Calculated properties

Compound; Case; Theory; Shortest interfacial O-Ir bond, adsorbate O to substrate Ir [Å]; Shortest hydrogen-to-acceptor distance, O-H···O, with the H from the adsorbate [Å]; Largest Δd(Si-O) on adsorption [Å]; Largest Δd(Si-C) on adsorption [Å]; Largest Δd(O-H) on adsorption [Å]
SiMe3(OH) adsorbed on Ir(111), with a quarter layer of O in fcc hollows (2×2); molecular adsorbate, areal density 0.98 nm⁻²; r2SCAN+rVV10; 2.20; 2.10; 0.056; -0.019; 0.013